Computed values

| compound | symmetry | theory | mean electron mass [m_e] |
|---|---|---|---|
| Li1 Lu1 Te2 | R-3m | LDA | 0.37 |